{"formula": "tetragonal Sc2AsPO8", "sg": "I-4m2, #119", "case": "ε_biax = +1.5% in the (001) plane", "xc": "r2SCAN", "mean electron mass [electron masses]": 0.90}
{"formula": "trigonal ordered ZrS0.5Se1.5", "sg": "P3m1, #156", "xc": "rev-vdW-DF2", "remark": "doubtful: the gap is so narrow that the bands may be inverted", "mean electron mass [electron masses]": 0.46}
{"formula": "NaCl-type TlBr", "case": "with the lattice vectors of TlI", "xc": "AM05", "mean electron mass [electron masses]": 0.36, "measured": "unstrained TlBr (CsCl structure, Pm-3m): electron mass 0.525 m_e (polaron mass, R point)"}
{"formula": "wurtzite CdTe", "xc": "LDA", "mean electron mass [electron masses]": 0.05, "measured": "CdTe (F-43m): electron mass 0.11 m_e (298 K)"}
{"formula": "WMoS3Te", "sg": "P3m1", "case": "+1.5% biaxial strain in the (0001) plane", "xc": "LDA", "remark": "doubtful: the gap is so narrow that the bands may be inverted", "mean electron mass [electron masses]": 0.36}
{"formula": "willemite-II Si3N4", "case": "+1.2% uniaxial deformation along [111]", "xc": "GFN1-xTB (tight binding)", "mean electron mass [electron masses]": 0.77, "measured": "Si3N4 (amorphous): electron mass 0.5 m_e (film, approximate value)"}
{"formula": "monoclinic V2ZnO6", "sg": "C2, #5", "case": "ε_biax = +0.8% in the (001) plane", "xc": "r2SCAN", "remark": "doubtful: this method may have relaxed the cell to another structure than the given one", "mean electron mass [electron masses]": 4.08}
{"formula": "rhombohedral BeCd4Te5", "sg": "R3m, #160", "xc": "PBEsol", "mean electron mass [electron masses]": 0.08}